Computed values

We ran r²SCAN on Zr2Nb2CrC5 (space group No. 166) (remark: doubtful) and found that its DOS near EF (about ±0.2 eV) is 0.593 states/eV per atom.